{"formula": "Pb2TiTaO6", "sg": "P4/mmm", "case": "+1% uniaxial strain along [100], other dimensions held", "xc": "SevenNet-l3i5 (machine-learned potential)", "energy relative to the unstrained cell [meV/atom]": 1.214, "uniaxial stress, positive in tension [GPa]": 2.886}
{"formula": "ordered Sn₀.₂₅Si₀.₇₅", "sg": "Fmm2", "case": "biaxial ε∥ = +0.75%, (010) plane", "xc": "SevenNet-l3i5 (machine-learned potential)", "lowest optical phonon at the zone centre (negative if imaginary) [cm⁻¹]": 135.1}
{"formula": "LiMgPdSn-type RuFeCoSi", "xc": "MACE-MPA-0 (machine-learned potential)", "remark": "without LO-TO splitting", "highest zone-center phonon [cm-1]": 297}
{"formula": "Cu1 Ge2 Sr1 Zn1", "sg": "I-4m2", "case": "biaxial ε∥ = +1.5%, (001) plane", "xc": "r2SCAN+rVV10", "theoretical band gap [eV]": 0.00}